Simulation summary

ZrHfSi (space group I4/mmm) | TM | density of states within about 0.2 eV of the Fermi level 0.630 states/eV per atom
ZrRhCuIn (space group F-43m) | HSE06 | density of states within about 0.2 eV of the Fermi level 0.570 states/eV per atom | mean Fermi velocity 4.687 10⁵ m/s
MoPt2-type VNi2, +3% shear strain between [010] and [100] | MS-PBEl | density of states within about 0.2 eV of the Fermi level 0.827 states/eV per atom | mean Fermi velocity 3.582 10⁵ m/s
B2 RhAl (space group Pm-3m), +1.5% biaxial strain in the (001) plane | PBEsol | density of states within about 0.2 eV of the Fermi level 0.370 states/eV per atom | mean Fermi velocity 4.727 10⁵ m/s | energy relative to the unstrained cell 6.292 meV/atom | mean in-plane stress, positive in tension 5.161 GPa
MgWMn2B4 (space group Pmmm), on the lattice of MgCrMn2B4 | OFR2 | density of states within about 0.2 eV of the Fermi level 0.430 states/eV per atom
SrPtZnAs2 (space group I-4m2) | r²SCAN | density of states within about 0.2 eV of the Fermi level 0.407 states/eV per atom
Ti4Ru5Al (space group P4/mmm), +1.2% uniaxial strain along [100] | OFR2 | density of states within about 0.2 eV of the Fermi level 0.243 states/eV per atom
ZrB (space group Pnma), on the lattice of TiB | LDA | density of states within about 0.2 eV of the Fermi level 0.527 states/eV per atom